First-principles data

When trigonal Ba1 I1 Lu1 O6 in P312, trigonal (+1% biaxial strain in the (0001) plane) is calculated with MACE-MPA-0 (machine-learned potential), the lowest optical phonon at the zone centre (negative if imaginary) is 77.86 cm⁻¹.
We ran r2SCAN on orthorhombic As2 Ba1 Cu4 in Cmmm, orthorhombic and found that its lowest optical phonon at the zone centre (negative if imaginary) is 37.31 cm⁻¹.
When orthorhombic Mo1 N3 Sc1 in Ama2, orthorhombic is calculated with PBEsol, the lowest optical phonon at the zone centre (negative if imaginary) is 100.8 cm⁻¹.
We ran SevenNet-0 (machine-learned potential) on Ga4AlPSb4 in R3m and found that its lowest optical phonon at the zone centre (negative if imaginary) is 30.60 cm⁻¹.
We ran r2SCAN on orthorhombic In1 Sc1 Zr4 in Cmmm, orthorhombic and found that its lowest optical phonon at the zone centre (negative if imaginary) is 99.22 cm⁻¹.
We ran r2SCAN on tetragonal Ga1 Ir2 Ti1 in I4/mmm, tetragonal and found that its lowest optical phonon at the zone centre (negative if imaginary) is 117.8 cm⁻¹, its resistivity from phonons at 300 K (in the basal plane) is 60.84 μΩ cm, its resistivity from phonons at 300 K (along c) is 6.571 μΩ cm, its electron-phonon coupling constant λ is 0.325 and its electrons' mean free path at 300 K is 12.08 nm.
We ran PET-OMat-S (machine-learned potential) on NbWSiC3 in P3m1 (-1.6% biaxial strain in the (10-10) plane) and found that its lowest optical phonon at the zone centre (negative if imaginary) is 54.32 cm⁻¹.
We ran PET-OMat-S+D3(BJ) (machine-learned potential) on monoclinic Cl1 I3 Sb4 Te4 in Cm, monoclinic and found that its lowest optical phonon at the zone centre (negative if imaginary) is 23.94 cm⁻¹.